DFT results

Q: What does PBEsol on r²SCAN+rVV10 geometries give for a free-standing (011) film of 8 cation layers cut from antipolar orthorhombic (Pbca) Hf0.5Zr0.5O2 (indexed on a 10.0 × 5.2 × 5.1 Å cell, Hf and Zr in alternate planes, bare) (remark: not checked against measurements)?
A: The surface energy (mean of both faces) is 1.71 J/m², the energy relative to the bulk monoclinic (P21/c) phase is 527.4 meV per cation, the energy of the crystal that it was cut from relative to the bulk monoclinic (P21/c) phase is 40.9 meV per cation and the magnitude of the difference between its faces' vacuum levels is 0.04 eV.

Q: What does one-shot HSE06 on r²SCAN+rVV10 orbitals and geometries give for a free-standing ZrO2 slab (parent phase: monoclinic P21/c, orientation: (111), cation layers: 4) (before adsorption) (remark: not checked against measurements)?
A: The surface energy (mean of both faces) is 1.25 J/m² and the energy relative to the bulk monoclinic (P21/c) phase is 480.8 meV per cation.